{"formula": "Al2 Ga1 Hf2 W1", "sg": "C2/m", "xc": "HSE06 hybrid DFT", "compression modulus [GPa]": 155}
{"formula": "zinc-blende beryllium polonide(110) surface", "sg": "F-43m", "case": "10.3 Å thick film", "xc": "r2SCAN meta-GGA", "electron affinity χ [eV]": 3.3}
{"formula": "Pt2 Se3 Te1", "sg": "P1", "xc": "HSE06+D3(BJ)", "calculated band gap [eV]": 0.0}
{"formula": "C3 N1 Sc8", "sg": "R-3m", "case": "neutral V_Sc (next to 2 C and 1 N), 24-site supercell", "xc": "HSE03", "mean density of states in a window of roughly ±0.4 eV centred on EF [states/eV per atom]": 0.484}
{"formula": "Hf3 Si4 Ti3", "sg": "Amm2", "xc": "DFT-LDA", "mean density of states in a window of roughly ±0.4 eV centred on EF [states/eV per atom]": 0.715}
{"formula": "Bi1 F1 Sr1 Zn1", "sg": "P4/nmm", "case": "S_Bi, 1/8 substitution", "xc": "HSE06 hybrid DFT", "calculated max. energy gap near EF [eV]": 0.315, "calculated HOMO-LUMO energy gap ΔEHL [eV]": 0.000}
{"formula": "Mg1 S5 Se1 Zn5", "sg": "P3m1", "case": "neutral V_Se, 48-site supercell", "xc": "HISS", "calculated max. energy gap near EF [eV]": 2.024, "calculated HOMO-LUMO energy gap ΔEHL [eV]": 2.024}
{"formula": "Bi2 Mg1 Ni2 Zr1(110) surface", "sg": "I-42d", "case": "10.9 Å thick film", "xc": "r2SCAN meta-GGA", "ionization energy [eV]": 4.0}
{"formula": "Co1 Pt4 Zn1(110) surface", "sg": "P4/mmm", "case": "3.9 Å thick film", "xc": "DFT (PBEsol)", "work function φ [eV]": 5.4}
{"formula": "Pb8 S5 Se3", "sg": "P-1", "case": "neutral Se_i, 32-atom supercell, referenced to the pure elements", "xc": "SevenNet-0 (machine-learned potential)", "E_f [eV]": 1.3}
{"formula": "FeIr5", "sg": "Cm", "case": "(010) surface, 6.8 Å film", "xc": "DFT (PBEsol)", "mean density of states in a window of roughly ±0.2 eV centred on EF [states/eV per atom]": 1.393, "spin polarization P close to the Fermi level [%]": 4.75, "max. atomic spin moment ms [μB]": 2.865}
{"formula": "Ga1 Ni2 O4", "sg": "I4_1/amd", "case": "Fe_Ga, 1/4 substitution", "xc": "rMS-RPBEl", "mean density of states in a window of roughly ±0.4 eV centred on EF [states/eV per atom]": 0.435, "spin polarization P close to the Fermi level [%]": 97.60, "cell spin magnetic moment [μB]": 17, "max. atomic spin moment ms [μB]": 3.916}